When the 197Au Mössbauer effect in Y<sub>4</sub>AuPTe<sub>2</sub> [P2/m] is calculated with r2SCAN+rVV10, the quadrupole splitting ΔE<sub>Q</sub> of Au is -2.68 mm/s, the EFG tensor eigenvalue V<sub>zz</sub> for Au is -25.0 ×10²¹ V/m² and the (V<sub>xx</sub> − V<sub>yy</sub>)/V<sub>zz</sub> at the Au site is 0.25.
We ran HSE06 hybrid DFT on K<sub>2</sub>Fe<sub>2</sub>Br<sub>7</sub> [P-1] and found that its calculated band-gap energy is 2.10 eV.
When Hf2Ni6Pt [C2/m] is calculated with r2SCAN meta-GGA, the EFG tensor eigenvalue V<sub>zz</sub> for Hf is 8.50 ×10²¹ V/m², the Hf NQCC (absolute value) is 693 MHz, the maximum hafnium nuclear quadrupole resonance (NQR) frequency is 138 MHz, the EFG tensor eigenvalue V<sub>zz</sub> for Pt is -24.4 ×10²¹ V/m² and the (V<sub>xx</sub> − V<sub>yy</sub>)/V<sub>zz</sub> at the Pt site is 0.71.
When ScTiCoRu [P4mm] is calculated with r2SCAN + SOC, the orbital moment per Sc atom (M ∥ c) is -0.006 μB, the orbital moment per Ti atom (M ∥ c) is -0.008 μB, the orbital moment μ<sub>L</sub> of Sc for spins parallel to the a axis is -0.007 μB and the orbital moment μ<sub>L</sub> of Ti for spins parallel to the a axis is -0.010 μB.
When R3m GeTe(11-20) on Fm-3m KBr(100) is calculated with r2SCAN+rVV10, the interfacial dipole is 0.39 eV.
When tetragonal Pb<sub>2</sub>ZrTiO<sub>6</sub> (110) [perovskite (100)] on hexagonal CuScO<sub>2</sub> (11-20) is calculated with r2SCAN+rVV10 with HSE06 band edges (remark: this method missed its lab check), the electron barrier from CuScO<sub>2</sub> into Pb<sub>2</sub>ZrTiO<sub>6</sub> is -1.59 eV.
When Y<sub>2</sub>GaGe [P2<sub>1</sub>/m] is calculated with r2SCAN meta-GGA, the plasma frequency is 2.50 eV, the root-mean-square Fermi velocity is 4.02 ×10⁵ m/s, the ρλ is 33.8 ×10⁻¹⁶ Ω m², the min. plasma freq. is 1.05 eV, the maximum plasma frequency is 3.96 eV and the ρλ product along the best axis is 13.8 ×10⁻¹⁶ Ω m².
We ran r2SCAN+rVV10 on the 197Au Mössbauer effect in AuBi<sub>2</sub> [P-3m1] and found that its quadrupole splitting ΔE<sub>Q</sub> of Au is 0.72 mm/s, its EFG tensor eigenvalue V<sub>zz</sub> for Au is 6.82 ×10²¹ V/m² and its (V<sub>xx</sub> − V<sub>yy</sub>)/V<sub>zz</sub> at the Au site is 0.00.
We ran r2SCAN meta-GGA on the 193Ir Mössbauer spectrum of ullmannite-type IrSbSe [P213] and found that its quadrupole splitting ΔE<sub>Q</sub> of Ir is -0.90 mm/s, its EFG tensor eigenvalue V<sub>zz</sub> for Ir is -5.83 ×10²¹ V/m² and its (V<sub>xx</sub> − V<sub>yy</sub>)/V<sub>zz</sub> at the Ir site is 0.00.
We ran r2SCAN meta-GGA on Fr<sub>2</sub>AlF<sub>6</sub> [Fm-3m] and found that its average Fr Bader charge is 0.96 e, its average Al Bader charge is 2.63 e and its average F Bader charge is -0.76 e.
We ran r2SCAN+rVV10 shifted to the HSE06 gap on K2ReBrCl6 [P1] and found that its direct absorption coefficient at 589 nm is 1.1 per μm.
When NiPd<sub>4</sub>Pt [C2/m] is calculated with r2SCAN meta-GGA, the EFG tensor eigenvalue V<sub>zz</sub> for Pt is 1.68 ×10²¹ V/m² and the (V<sub>xx</sub> − V<sub>yy</sub>)/V<sub>zz</sub> at the Pt site is 0.16.
When the cubic CoSi<sub>2</sub> (110)/orthorhombic Bi<sub>2</sub>SiO<sub>5</sub> (100) interface is calculated with r2SCAN+rVV10 with HSE06 band edges (remark: this method failed a lab check: a barrier's change between two metals on one substrate), the electron injection barrier is 1.09 eV.
When a Cr<sub>Mg</sub> center in Li<sub>4</sub>Ca<sub>2</sub>MgSi<sub>2</sub>N<sub>6</sub> [C2/m] is calculated with DD-RSH-CAM (remark: further charges may be stable), the (+2/+1) CTL above the VBM is 0.01 eV and the (0/-1) CTL below the CBM is 0.11 eV.
We ran r2SCAN+rVV10 on orthorhombic BaCu<sub>2</sub>Se<sub>2</sub> (101) deposited on InSe (0001) (P6<sub>3</sub>/mmc) and found that its work of separation is 0.31 J/m^2, its minimum interfacial distance is 2.36 angstrom and its interfacial dipole is 0.09 eV.
When FeO<sub>3</sub> [C2/m] is calculated with r2SCAN+U+rVV10, the calculated E<sub>g</sub>^dir is 1.85 eV.